Simulation summary

DFT-PBEsol gives Ni4SiPd3 (Pm) (ferromagnetic (010) sheets with alternating magnetization) an average volume per atom of 12 Å³ per atom.

GW (G0W0@PBE) gives In2GaAlS6 (R3) (pressure: 4 GPa) a calculated energy band gap of 1.8 eV.